Calculated properties

formula	system	theory	remark	d_min(Ge–H) [Å]	maximum Ge–H bond length [Å]	shortest adsorbate–surface Ge–O distance [Å]	longest Ge–O bond length to the surface [Å]	height h above the top non-H atom of the adsorbate-free slab [Å]
amorphous SiO2 with 4.1 OH per nm²	Ge atom (in GeH2; bonded to 2 H, and to 2 O of the surface) of the adsorbed product of the step O-H* + O-GeH3* → (O)2GeH2* + H2 (earlier: Ge2H6 binds at O-H and loses GeH3 as GeH4; GeH3 = germyl), coverage 0.69 per nm²	r²SCAN+rVV10	one small patch, and a learned potential made the glass; the surface is metastable, as it has a lower form; the product may have lower forms	1.51	1.52	1.77	1.80	0.4